First-principles data

A zirconium dopant on a carbon site in 3C-silicon carbide (space group F-43m) (neutral, Zr relaxed off-center, resembling a vacancy-interstitial pair) was studied in HSE06 (partly with r2SCAN force constants) + T-matrix and Boltzmann transport (remark: the same calculation in r2SCAN missed its lab check; may not be converged in the phonon mesh; from a small supercell, whose images affect the defect strongly), where its defect concentration at which κ_latt(300 K) is 10% below its defect-free value equals 1.3e+18 cm^-3 and its defect concentration at which κ_latt(300 K) is 50% below its defect-free value equals 2.4e+19 cm^-3.